DFT results

MgHgCd2S4 in I-42m | HSE06 | formation energy: -0.8 eV/atom
LaCuSe2(11-1) surface in P21/c | r2SCAN+rVV10 | surface energy: 0.6 J/m2
Mg8Tl in C2/m, (33-1) surface | r2SCAN | work function: 3.6 eV
rock-salt calcium selenide | r2SCAN | magnetic moment: 0.0 μB/atom